Calculated properties

| Formula | Symmetry | Method | Result |
|---|---|---|---|
| Zr2SnN | R-3m | r2SCAN meta-GGA | ΔH_f -1.2 eV atom⁻¹ |
| full-Heusler InHfPd2 | - | r2SCAN meta-GGA | elastic stiffness C11 181 GPa; elastic stiffness C12 149 GPa; elastic stiffness C44 68.6 GPa |
| Al2CaTeO6 | C2/c, #15 | r2SCAN meta-GGA | electron band mass 2.50 mₑ |
| Ir2O2F3 | C2/c | r2SCAN meta-GGA | d ln M/d ln V 0.93; incompressibility K 143 GPa |
| Cr3Ti(PO4)6 | P1 | r²SCAN+U | principal EFG component V_zz at the Ti site 1.00 ×10²¹ V/m²; electric field gradient asymmetry η at the titanium nucleus 0.37; modulus of the titanium nuclear quadrupole coupling e²Qq/h 5.94 MHz; highest ν_NQR(Ti) 1.26 MHz |
| VYNa2F8 | Cmmm, #65 | HSE06 hybrid DFT | maximum absolute site-projected moment within V spheres 1.52 μB |
| PtCo | P4/nmm, #129 | r2SCAN meta-GGA | d ln M/d ln V 0.50; incompressibility K 239 GPa |
| Ga2Ag5Ca2 | P4/mmm, #123 | r2SCAN meta-GGA | ρλ along the worst axis 17.3 ×10⁻¹⁶ Ω m² |
| cobalt mercury thiocyanate | I-4, #82 | r²SCAN shifted to the HSE06 gap | energy at which direct absorption first reaches 1 per micrometre 3.52 eV; calculated absorption onset relative to the band gap 0.19 eV; energy at which direct absorption first reaches 10 per micrometre 3.55 eV; direct absorption coefficient at 589 nm 0.00 per μm; theoretical maximum power conversion efficiency of a 0.5 μm thick solar cell from direct absorption 1.1 % |
| Au5Pd2Ca4 | P2/m, #10 | r2SCAN meta-GGA | ρλ along the worst axis 25.8 ×10⁻¹⁶ Ω m² |
| tetraphosphorus hexasulfide | P21/c, #14 | r²SCAN+rVV10 | average Bader volume of P 17.0 Å3; average Bader volume of S 27.8 Å3 |
| VSbO4 | Pnna | r2SCAN meta-GGA | principal EFG component V_zz at the V site -3.75 ×10²¹ V/m²; electric field gradient asymmetry η at the vanadium nucleus 0.06; modulus of the vanadium nuclear quadrupole coupling e²Qq/h 4.72 MHz; highest ν_NQR(V) 1.01 MHz; principal EFG component V_zz at the Sb site -32.3 ×10²¹ V/m²; electric field gradient asymmetry η at the antimony nucleus 0.30 |